Simulation summary

According to rev-vdW-DF2, the surface reaction CH2CHCH* + O* ⟶ CHCHCH* + OH* on the Pt(111) slab (remark: this method missed its lab check) has an activation barrier from the separately adsorbed reactants of 1.28 eV.
According to r2SCAN+rVV10//rev-vdW-DF2, the surface reaction Ni(CH3)Cl* + H* → NiCl* + CH4* on the Al-terminated NiAl(100) surface (remark: the same calculation in rev-vdW-DF2 missed its lab check) has an activation barrier from the separately adsorbed reactants of 1.15 eV.